Computed values

amorphous Ga2O3, Ga atom (bonded to 4 O; 3.31 Å from the defect) at interstitial H (charge -1; as a hydroxyl; nearest metals Ga at 2.4 Å, Ga at 2.4 Å, Ga at 2.9 Å, Ga at 3.3 Å and Ga at 3.4 Å) by DFT-r2SCAN (remark: such values missed their lab check; a learned potential made the glass; metals trap two of the electrons; includes a lasting rearrangement of the glass) => ⁷¹Ga C_Q 9.6 MHz, quadrupole asymmetry parameter η 0.54
amorphous GaZnO_x (Ga/Zn = 5/1), Ga atom (neighbours O at 1.89, 1.90, 1.97 and 1.99 Å; H at 1.70 Å; nearest metal Zn at 2.76 Å; 1.7 Å from the defect) at an O vacancy with one H 2.4 Å away (charge -1; as H on metal; the missing O was bonded to 3 Ga; the metals nearest to the vacant site are Ga at 1.5 Å, Ga at 1.7 Å, Ga at 2.1 Å, Ga at 3.1 Å and Zn at 3.4 Å) by HSE06 on r2SCAN geometries (remark: such values missed their lab check; a learned potential made the glass; metals trap two of the electrons) => ⁷¹Ga C_Q 17.3 MHz, quadrupole asymmetry parameter η 0.62
amorphous GaZnO_x (Ga/Zn = 2/1), Ga atom (bonded to 4 O; 3.26 Å from the defect) at interstitial H (charge +1; as a hydroxyl; nearest metals Ga at 2.5 Å, Zn at 2.6 Å, Ga at 3.2 Å, Zn at 3.3 Å and Ga at 3.3 Å) by LAK on r2SCAN geometries (remark: such values missed their lab check; a learned potential made the glass; includes a lasting rearrangement of the glass) => ⁷¹Ga C_Q -15.6 MHz
amorphous In-Ga oxide (In:Ga = 1:5), Ga atom (bonded to 5 O; 2.76 Å from the defect) (the higher in coupling of 2 such) at interstitial H (charge -1; as a hydroxyl; nearest metals Ga at 2.6 Å, Ga at 2.6 Å, Ga at 2.8 Å, Ga at 2.8 Å and In at 3.0 Å) by DFT-r2SCAN (remark: such values missed their lab check; a learned potential made the glass; the structure isn't a minimum in HSE06; metals trap two of the electrons, and in HSE06 such forms are almost never as stable as charge +1; includes a lasting rearrangement of the glass) => ⁷¹Ga C_Q 9.2 MHz, quadrupole asymmetry parameter η 0.86
amorphous InGaZnO_x (In/Ga/Zn molar ratio 1/4/1), Ga atom (bonded to 4 O; 2.98 Å from the defect) at an O vacancy (charge +2; the missing O was bonded to 3 Ga; nearest metals Ga at 1.6 Å, Ga at 2.3 Å, Ga at 3.0 Å, Ga at 3.2 Å and Ga at 3.3 Å) by DFT-r2SCAN (remark: such values missed their lab check; a learned potential made the glass; includes a lasting rearrangement of the glass) => ⁷¹Ga C_Q 25.1 MHz, quadrupole asymmetry parameter η 0.48
amorphous InGaZnO_x (In/Ga/Zn molar ratio 1/2/1), Ga atom (bonded to 5 O; 3.12 Å from the defect) at interstitial H (charge +1; as a hydroxyl; nearest metals Ga at 2.5 Å, In at 2.7 Å, In at 3.0 Å, Zn at 3.0 Å and Ga at 3.1 Å) by HSE06 on r2SCAN geometries (remark: such values missed their lab check; a learned potential made the glass) => ⁷¹Ga C_Q -11.5 MHz
amorphous InGaZnO_x (In/Ga/Zn molar ratio 1/3/2), Ga atom (bonded to 4 O; 3.10 Å from the defect) at interstitial H (charge -1; as H on metal; nearest metals Ga at 1.8 Å, In at 1.9 Å, Ga at 3.1 Å, Ga at 3.3 Å and Ga at 3.3 Å) by HSE06 on r2SCAN geometries (remark: such values missed their lab check; a learned potential made the glass; usually not the lowest form at this charge; includes a lasting rearrangement of the glass) => ⁷¹Ga C_Q -24.4 MHz
amorphous In-Ga-Zn oxide (In:Ga:Zn = 2:3:1), Ga atom (bonded to 4 O at 1.84 to 1.88 Å), defect-free, quenched sample 8 by DFT-r2SCAN (remark: such values missed their lab check; a learned potential made the glass) => ⁷¹Ga C_Q 11.4 MHz, quadrupole asymmetry parameter η 0.68
amorphous InGaO_x (In/Ga = 1/1), Ga atom (bonded to 4 O; 3.19 Å from the defect) at interstitial H (charge -1; as a hydroxyl; nearest metals Ga at 2.6 Å, In at 2.6 Å, In at 2.6 Å, Ga at 3.1 Å and In at 3.2 Å) by DFT-r2SCAN (remark: such values missed their lab check; a learned potential made the glass; it may ionize in a larger cell; metals trap two of the electrons, and in HSE06 such forms are almost never as stable as charge +1; includes a lasting rearrangement of the glass) => ⁷¹Ga C_Q -20.5 MHz, quadrupole asymmetry parameter η 0.55
amorphous GaZnO_x (Ga/Zn = 1/2), Ga atom (bonded to 4 O; to 5 O without the defect; 3.92 Å from the defect) at an O vacancy (charge +2; the missing O was bonded to 1 Ga and 2 Zn; nearest metals Zn at 1.9 Å, Ga at 2.2 Å, Zn at 2.6 Å, Ga at 3.2 Å and Ga at 3.9 Å) by LAK on r2SCAN geometries (remark: such values missed their lab check; a learned potential made the glass; includes a lasting rearrangement of the glass) => ⁷¹Ga C_Q 22.8 MHz
amorphous InGaO_x (In/Ga = 2/1), Ga atom (bonded to 5 O; 2.27 Å from the defect) at interstitial H (charge -1; as a hydroxyl; nearest metals Ga at 2.3 Å, Ga at 2.4 Å, In at 2.6 Å, In at 2.8 Å and Ga at 3.0 Å) by LAK on r2SCAN geometries (remark: such values missed their lab check; a learned potential made the glass; it may ionize in a larger cell; metals trap two of the electrons, and in HSE06 such forms are almost never as stable as charge +1; includes a lasting rearrangement of the glass) => ⁷¹Ga C_Q 16.3 MHz
amorphous In-Ga oxide (In:Ga = 1:2), Ga atom (bonded to 4 O; 2.85 Å from the defect) at an O vacancy holding two H (charge +2; as one H on metal and a hydroxyl; the missing O was bonded to 2 Ga; nearest metals Ga at 1.8 Å, Ga at 2.0 Å, Ga at 2.7 Å, In at 3.3 Å and In at 3.5 Å) by HSE06 on r2SCAN geometries (remark: such values missed their lab check; a learned potential made the glass) => ⁷¹Ga C_Q 21.8 MHz
amorphous InGaZnO_x (In/Ga/Zn molar ratio 1/3/6), Ga atom (bonded to 4 O at 1.85 to 1.91 Å), defect-free, melt-quenched sample 6 by DFT-r2SCAN (remark: such values missed their lab check; a learned potential made the glass) => ⁷¹Ga C_Q 27.9 MHz, quadrupole asymmetry parameter η 0.37